Computed values

## zinc-blende GaAs, Ga-site Re, neutral charge state
r²SCAN results
interatomic separation r(Re-As) for the 4 As atoms closest to Re: 2.39 angstrom
Re–As stretching force constant for the 4 nearest As neighbors: 11.0 eV/Å²